Simulation summary

amorphous Sb22Ge20Se43S15 | r2SCAN with HSE06's shift (remark: a learned potential made the glass; this method failed a lab check: Tauc gap, between like materials) | theoretical Tauc gap 1.392 eV
amorphous Si₀.₆₄Ba₀.₃₆O₀.₄₄₇N₀.₇₉₅ | r2SCAN with HSE06's shift (remark: a learned potential made the glass) | theoretical Tauc gap 3.801 eV | n(633 nm) 1.920